First-principles data

SnCl4 on the TiN(111) surface passivated by a complete layer of NH where the next N layer would be, coverage 1.08 per nm², reacted: split into SnCl3 (unbound) and Cl (on Ti), 1 Sn-Cl bond opened by rev-vdW-DF2 (remark: not checked against measurements; an idealized termination; other products may be lower) -> reactive adsorption energy relative to the gas-phase molecule (negative = exothermic) -2.12 eV
interstitial oxygen in amorphous indium zinc oxide (In:Zn = 1:1), at a site where it rests at charge 0 as a peroxide ion, with O bonded to Zn at 2.02 Å, In at 2.24 Å, and O bonded to In at 2.19 Å, In at 2.32 Å by HSE06 (relaxed in HSE06) (remark: a learned potential made the glass; not checked against measurements, and a related check on crystals missed; one site in one model; includes a lasting rearrangement of the glass) -> (2-/-) defect level below the bottom of the conduction band 0.94 eV, (2-/-) defect level above the top of the valence band 1.01 eV
zinc-blende BP, Mo interstitial defect (Mo_i) by G0W0@r²SCAN + r²SCAN relaxation energies (remark: a lower state may be missing; less sure for a partly filled d or f shell; not converged with the cell's size; not checked against measurements) -> (0/+) defect level above the top of the valence band 0.83 eV
HN(CH3)2 on Si-terminated h-MoSi2(10-11) by detailed balance with unit sticking on optB88-vdW//rev-vdW-DF2 (remark: the same calculation in rev-vdW-DF2 missed its lab check on binding energies) -> base-10 logarithm of the desorption rate constant in s⁻¹ at 200 °C 4.6, base-10 logarithm of the desorption rate constant in s⁻¹ at 300 °C 6.8, base-10 logarithm of the desorption rate constant in s⁻¹ at 400 °C 8.2